First-principles data

With r2SCAN + a Boltzmann size-effect model, we obtain for bcc Mo ((111) top surface, current in that plane and perpendicular to [10-1], single crystal with fully diffuse surfaces) (remark: not checked against measurements) a square-wire resistivity at 295 K (5 nm wide) of 17.4 μΩ cm, a square-wire resistivity at 295 K (10 nm wide) of 11.3 μΩ cm and a square-wire resistivity at 295 K (20 nm wide) of 8.23 μΩ cm.

With r2SCAN + a Boltzmann size-effect model, we obtain for CaCo2Si2 (I4/mmm) ((101) top surface, current in that plane and perpendicular to [010], single crystal with fully diffuse surfaces) (remark: not checked against measurements; its bulk resistivity comes from a calculation that missed its lab check) a square-wire resistivity at 295 K (5 nm wide) of 32.3 μΩ cm, a square-wire resistivity at 295 K (10 nm wide) of 20.5 μΩ cm and a square-wire resistivity at 295 K (20 nm wide) of 14.6 μΩ cm.

With r2SCAN + a Boltzmann size-effect model, we obtain for B19 CdAu ((111) top surface, current along [1-10], single crystal with fully diffuse surfaces) (remark: not checked against measurements; its bulk resistivity comes from a calculation that missed its lab check) a square-wire resistivity at 295 K (5 nm wide) of 23.1 μΩ cm, a square-wire resistivity at 295 K (10 nm wide) of 15.2 μΩ cm and a square-wire resistivity at 295 K (20 nm wide) of 11.1 μΩ cm.

With r2SCAN + a Boltzmann size-effect model, we obtain for L12 AlZr3 ((111) top surface, current in that plane and perpendicular to [10-1], single crystal with fully diffuse surfaces) (remark: not checked against measurements; its bulk resistivity comes from a calculation that missed its lab check) a square-wire resistivity at 295 K (5 nm wide) of 63.9 μΩ cm, a square-wire resistivity at 295 K (10 nm wide) of 49.0 μΩ cm and a square-wire resistivity at 295 K (20 nm wide) of 42.1 μΩ cm.

Calculations on Re2C (P63/mmc) ((0001) top surface, current in that plane and perpendicular to [11-20], single crystal with fully diffuse surfaces) with r2SCAN + a Boltzmann size-effect model (remark: not checked against measurements; its bulk resistivity comes from a calculation that missed its lab check) yield a square-wire resistivity at 295 K (5 nm wide) of 42.4 μΩ cm, a square-wire resistivity at 295 K (10 nm wide) of 26.6 μΩ cm and a square-wire resistivity at 295 K (20 nm wide) of 18.5 μΩ cm.

Calculations on AlNb2C MAX phase (P63/mmc) ((10-10) top surface, current in that plane and perpendicular to [-12-10], single crystal with fully diffuse surfaces) with r2SCAN + a Boltzmann size-effect model (remark: not checked against measurements; its bulk resistivity comes from a calculation that missed its lab check) yield a square-wire resistivity at 295 K (5 nm wide) of 154 μΩ cm, a square-wire resistivity at 295 K (10 nm wide) of 107 μΩ cm and a square-wire resistivity at 295 K (20 nm wide) of 82.4 μΩ cm.

With r2SCAN with spin–orbit coupling + a Boltzmann size-effect model, we obtain for WAl5 (P6322) (averaged over orientations, single crystal with fully diffuse surfaces) (remark: not checked against measurements; its bulk resistivity comes from a calculation that missed its lab check) a square-wire resistivity at 295 K (5 nm wide) of 60.6 μΩ cm, a square-wire resistivity at 295 K (10 nm wide) of 36.0 μΩ cm, a square-wire resistivity at 295 K (20 nm wide) of 23.4 μΩ cm and a square-wire resistivity at 295 K (50 nm wide) of 15.8 μΩ cm.

Calculations on Ni2CaP2 (I4/mmm) ((110) top surface, current along [1-11], single crystal with fully diffuse surfaces) with r2SCAN + a Boltzmann size-effect model (remark: not checked against measurements; its bulk resistivity comes from a calculation that missed its lab check) yield a square-wire resistivity at 295 K (5 nm wide) of 31.3 μΩ cm, a square-wire resistivity at 295 K (10 nm wide) of 21.3 μΩ cm and a square-wire resistivity at 295 K (20 nm wide) of 16.3 μΩ cm.

With r2SCAN + a Boltzmann size-effect model, we obtain for Zr4Al3 (P6/mmm) ((0001) top surface, current along [11-20], single crystal with fully diffuse surfaces) (remark: not checked against measurements; its bulk resistivity comes from a calculation that missed its lab check) a square-wire resistivity at 295 K (5 nm wide) of 67.6 μΩ cm, a square-wire resistivity at 295 K (10 nm wide) of 48.4 μΩ cm and a square-wire resistivity at 295 K (20 nm wide) of 38.7 μΩ cm.

With RPBE + a Boltzmann size-effect model, we obtain for full-Heusler Ga2IrLi (averaged over orientations, single crystal with fully diffuse surfaces) (remark: not checked against measurements; its bulk resistivity comes from a calculation that missed its lab check) a square-wire resistivity at 295 K (5 nm wide) of 36.0 μΩ cm, a square-wire resistivity at 295 K (10 nm wide) of 27.7 μΩ cm, a square-wire resistivity at 295 K (20 nm wide) of 23.7 μΩ cm and a square-wire resistivity at 295 K (50 nm wide) of 21.4 μΩ cm.

With r2SCAN + a Boltzmann size-effect model, we obtain for CrB-type YSi ((010) top surface, current in that plane and perpendicular to [001], single crystal with fully diffuse surfaces) (remark: not checked against measurements; its bulk resistivity comes from a calculation that missed its lab check) a square-wire resistivity at 295 K (5 nm wide) of 223 μΩ cm, a square-wire resistivity at 295 K (10 nm wide) of 146 μΩ cm and a square-wire resistivity at 295 K (20 nm wide) of 108 μΩ cm.

Calculations on L10 GaTi ((101) top surface, current along [010], single crystal with fully diffuse surfaces) with r2SCAN + a Boltzmann size-effect model (remark: not checked against measurements; its bulk resistivity comes from a calculation that missed its lab check) yield a square-wire resistivity at 295 K (5 nm wide) of 21.4 μΩ cm, a square-wire resistivity at 295 K (10 nm wide) of 16.7 μΩ cm and a square-wire resistivity at 295 K (20 nm wide) of 14.3 μΩ cm.

With PBEsol + a Boltzmann size-effect model, we obtain for C49 HfSi2 (Cmcm) (averaged over orientations, single crystal with fully diffuse surfaces) (remark: not checked against measurements; its bulk resistivity comes from a calculation that missed its lab check) a square-wire resistivity at 295 K (5 nm wide) of 73.6 μΩ cm, a square-wire resistivity at 295 K (10 nm wide) of 46.5 μΩ cm, a square-wire resistivity at 295 K (20 nm wide) of 32.6 μΩ cm and a square-wire resistivity at 295 K (50 nm wide) of 24.3 μΩ cm.

With r2SCAN + a Boltzmann size-effect model, we obtain for rock-salt TaC ((111) top surface, current in that plane and perpendicular to [10-1], single crystal with fully diffuse surfaces) (remark: not checked against measurements; its bulk resistivity comes from a calculation that missed its lab check; the phonons aren't converged) a square-wire resistivity at 295 K (5 nm wide) of 35.2 μΩ cm, a square-wire resistivity at 295 K (10 nm wide) of 27.5 μΩ cm and a square-wire resistivity at 295 K (20 nm wide) of 24.1 μΩ cm.

Calculations on ZnPd5P (P4/mmm) ((101) top surface, current in that plane and perpendicular to [010], single crystal with fully diffuse surfaces) with r2SCAN + a Boltzmann size-effect model (remark: not checked against measurements; its bulk resistivity comes from a calculation that missed its lab check) yield a square-wire resistivity at 295 K (5 nm wide) of 36.3 μΩ cm, a square-wire resistivity at 295 K (10 nm wide) of 23.8 μΩ cm and a square-wire resistivity at 295 K (20 nm wide) of 17.3 μΩ cm.

With r2SCAN + a Boltzmann size-effect model, we obtain for BeAu2 (I4/mmm) ((101) top surface, current in that plane and perpendicular to [010], single crystal with fully diffuse surfaces) (remark: not checked against measurements; its bulk resistivity comes from a calculation that missed its lab check) a square-wire resistivity at 295 K (5 nm wide) of 23.4 μΩ cm, a square-wire resistivity at 295 K (10 nm wide) of 15.8 μΩ cm and a square-wire resistivity at 295 K (20 nm wide) of 11.9 μΩ cm.

With r2SCAN + a Boltzmann size-effect model, we obtain for Au3Zr (Pmmn) ((011) top surface, current in that plane and perpendicular to [100], single crystal with fully diffuse surfaces, with the a axis shorter than b) (remark: not checked against measurements; its bulk resistivity comes from a calculation that missed its lab check) a square-wire resistivity at 295 K (5 nm wide) of 56.6 μΩ cm, a square-wire resistivity at 295 K (10 nm wide) of 42.4 μΩ cm and a square-wire resistivity at 295 K (20 nm wide) of 35.3 μΩ cm.

Calculations on D0a Ni3Mo ((010) top surface, current in that plane and perpendicular to [100], single crystal with fully diffuse surfaces, with the a axis shorter than b) with r2SCAN + a Boltzmann size-effect model (remark: not checked against measurements; its bulk resistivity comes from a calculation that missed its lab check) yield a square-wire resistivity at 295 K (5 nm wide) of 142 μΩ cm, a square-wire resistivity at 295 K (10 nm wide) of 97.2 μΩ cm and a square-wire resistivity at 295 K (20 nm wide) of 75.8 μΩ cm.

With r2SCAN + a Boltzmann size-effect model, we obtain for RhMg2 (I4/mmm) ((101) top surface, current along [010], single crystal with fully diffuse surfaces) (remark: not checked against measurements; its bulk resistivity comes from a calculation that missed its lab check) a square-wire resistivity at 295 K (5 nm wide) of 41.5 μΩ cm, a square-wire resistivity at 295 K (10 nm wide) of 24.2 μΩ cm and a square-wire resistivity at 295 K (20 nm wide) of 15.4 μΩ cm.